First-principles data

ωB97X-D3(BJ) predicts that the transition state for the gas-phase protolysis reaction MoO<sub>2</sub>Br<sub>2</sub> + HCOOH → MoO<sub>2</sub>(HCOO)Br + HBr (singlet-state reaction) has a H-Br distance (forming bond) of 1.49 Å and a BO_Mayer(H–Br) of the forming bond of 0.80.